Computed values

| crystal | symmetry | system | method | remark | result |
|---|---|---|---|---|---|
| InGa3Al4Sb4As4 | P1, triclinic | - | PET-OMAD-S (machine-learned potential) | - | isotropic shear modulus μ (Hill approximation) 30.19 GPa; Young's modulus (Voigt–Reuss–Hill average) 76.65 GPa; max. Γ phonon freq. (computed cell) 339.3 1/cm; formation energy referenced to the C2 phases of InGa3Al4As8 and InGa3Al4Sb8 23.41 meV per atom; Poisson's ratio (Voigt–Reuss–Hill average) 0.269; Vickers hardness (empirical model) 4.559 GPa |
| Ru3Ir2Ni | P3m1, trigonal | (11-20)-oriented surface, 4.0 Å film | HSE06 | - | computed energy gap 0.00 eV |
| Y3Ru2Au | P4/mmm, tetragonal | (110)-oriented surface, 12.0 Å film | LDA | - | vacuum work function 3.39 eV |
| Ir2PtNiAl4 | P4mm | (110) surface, 8.3 Å film | HSE06 | - | computed energy gap 0.00 eV |
| delafossite LaCuO2 | R-3m, rhombohedral | As_Cu, 1 in 8 | B3LYP | doubtful | computed largest gap near EF 1.859 eV |
| TaRh2 | Cmmm | (100) surface, 3.9 Å film | r²SCAN | - | vacuum work function 4.70 eV |
| ZrNi6Ge6 | P-31m, trigonal | Va_Ge⁰ (site 2 of 3), 39-atom cell | r²SCAN | - | DOS within ~0.4 eV of EF 0.662 states/eV per atom |
| SnGe2SiSe4S4 | P2, monoclinic | - | HSE06 | - | K0 19 GPa |
| Hf2Rh2In | P4/mbm | (100) surface, 11.3 Å film | PET-MAD-S 1.6 (machine-learned potential) | - | surface energy 1.90 J/m^2 |
| Ta5Ti2C7 | R-3m, rhombohedral | Zr_Ti, 25% Zr | GGA-PBEsol | - | DOS within ~0.4 eV of EF 0.293 states/eV per atom |
| W3VS4Te4 | P3m1, trigonal | As_Te (site 2 of 4), 1 in 16 | r2SCAN+rVV10 | - | DOS within ~0.4 eV of EF 0.174 states/eV per atom; electron spin polarization in an energy window around EF -26.61 %; net spin magnetization integrated over the cell 4.763 μ_B; largest local spin magnetic moment μ_spin 1.161 μ_B |
| IrSnSe | P2_1/c, monoclinic | P_Sn, 1 in 12 | PET-OMAD-S (machine-learned potential) | - | substitution energy 0.30 eV |